{"formula": "MoPt2Si3", "sg": "Pmc21", "case": "Pd substituting for Pt (10-fold site), 1 in 8", "xc": "LDA", "near-Fermi-level density of states (DOS, window half-width ≈ 0.4 eV) [states/eV per atom]": 0.228}
{"formula": "orthorhombic Au1 La2 Pt1 Zn4", "sg": "Amm2", "case": "neutral Pt-on-La antisite defect (Pt_La) (next to 3 Au and 10 Zn), 32-atom host supercell", "xc": "r2SCAN", "near-Fermi-level density of states (DOS, window half-width ≈ 0.4 eV) [states/eV per atom]": 0.500}
{"formula": "trigonal antimony telluride (Sb₂Te₃)", "sg": "P3̄m1", "case": "sheet, layer count 1", "xc": "r²SCAN+D3(BJ)", "enthalpy of formation [eV atom⁻¹]": -0.07}
{"formula": "tetragonal Cu4 Sc1 Y5", "sg": "P4/mmm", "case": "neutral Cu vacancy (V_Cu) (site 1 of 2), pure-element reservoirs, 40-atom supercell", "xc": "r²SCAN+SOC", "remark": "doubtful: it includes the strain energy of another functional's geometry", "ΔEf [eV]": 1.09}